compound	case	method	mean distance to the nearest neighbour [Å]	height between the outermost atoms [Å]	distance from a replaced site to the nearest atom of the rest of the film [Å]
C2Nb2Zr	(100) slab, thickness t ≈ 10 Å (ordered-cell indices), Si substitution at the outermost C sites	PBEsol	2.240	9.671	2.569